First-principles data

1. monoclinic Ti₆C₅O (C2/m, #12), (010) slab, 13.6 Å slab: DFT-PBEsol work function Φ 4.0 eV
2. RbCO2 (Pbam), (010) surface, 16.9 Å film: hybrid DFT (HSE06) (remark: doubtful) work function Φ 3.9 eV
3. tetragonal Ir₄LaB₄ (P4₂/n, #86), (001) slab, 5.9 Å slab: DFT (r2SCAN) work function Φ 4.3 eV
4. trigonal Zr₄CSb₂As (P3̄m1, #164), (112̄0) slab, 3.6 Å slab: DFT-PBEsol work function Φ 4.4 eV
5. tetragonal AlCoGe (P4/nmm, #129), (100) slab, 11.7 Å slab: DFT (LDA) (remark: doubtful: the differences between the cells may be largely numerical noise or rounding) work function Φ 4.8 eV
6. beta-tungsten, (110) slab, 4.4 Å slab: hybrid DFT (HSE06) work function Φ 4.6 eV [measured: W (Im-3m): work function 5.26 eV ((110) face, microstructure of 110 faces, surface ionization of sodium)]
7. rhombohedral GaZnRu₂Sc₄ (R3̄m, #166), (112̄0) slab, 11.4 Å slab: r²SCAN+rVV10 work function Φ 3.9 eV
8. tetragonal ZrCuP₂ (P4/nmm, #129), (100) slab, 7.1 Å slab: DFT (r2SCAN) work function Φ 4.7 eV
9. orthorhombic Pt₆MnTi₅ (Immm, #71), (001) slab, 17.6 Å slab: BEEF-vdW (remark: doubtful) work function Φ 4.5 eV
10. tetragonal Ru₄Zr₅Hf (P4/mmm, #123), (110) slab, 9.1 Å slab: optB88-vdW work function Φ 4.4 eV
11. cubic NiCoAs (F4̄3m, #216), (110) slab, 9.5 Å slab: DFT (r2SCAN) work function Φ 4.8 eV
12. FeCo4Ni (P3m1), (11-20) surface, 4.9 Å film: hybrid DFT (HSE06) (remark: doubtful: the run may have ended in a false, metastable or unconverged electronic or spin state) work function Φ 4.2 eV
13. trigonal AuPt₂Sr₆ (P3̄1m, #162), (112̄0) slab, 14.8 Å slab: SOGGA work function Φ 2.5 eV
14. BaAuNiSn2 (P4/nmm), (100) surface, 7.0 Å film: hybrid DFT (HSE06) work function Φ 3.5 eV
15. rhombohedral Cu₂Ni₂Ru (R3̄m, #166), (101̄1) slab, 4.4 Å slab: DFT (r2SCAN) work function Φ 4.7 eV
16. orthorhombic barium vanadium sulfide, (110) slab, 5.7 Å slab: DFT-PBEsol work function Φ 3.4 eV
17. rhombohedral CoLa₂Si (R3m, #160), (112̄0) slab, 10.1 Å slab: HISS work function Φ 2.9 eV
18. hexagonal AlNiPdHf (P6̄m2, #187), (112̄0) slab, 8.3 Å slab: hybrid DFT (HSE06) work function Φ 4.4 eV
19. orthorhombic TcUC₂ (Pnma, #62), (001) slab, 11.0 Å slab: DFT (r2SCAN) work function Φ 4.7 eV
20. orthorhombic Zn₃CuSr (Cmcm, #63), (100) slab, 6.0 Å slab: DFT (r2SCAN) work function Φ 3.4 eV
21. orthorhombic GaTi₃ (Pmmn, #59), (001) slab, 10.2 Å slab: hybrid DFT (HSE06) work function Φ 4.0 eV
22. SnPd₂Ti, (110)-oriented film, ~9 Å thick, outermost Pd replaced by Pt: hybrid DFT (HSE06) work function Φ 4.4 eV
23. tetragonal AlCo₂Mo (P4/mmm, #123), (110) slab, 9.5 Å slab: hybrid DFT (HSE06) work function Φ 4.6 eV
24. Co5Pt6Cu, (010) film, about 11 Å thick ({110} on the underlying tetragonal axes), with Ir for the outermost Co: DFT (r2SCAN) (remark: doubtful) work function Φ 5.7 eV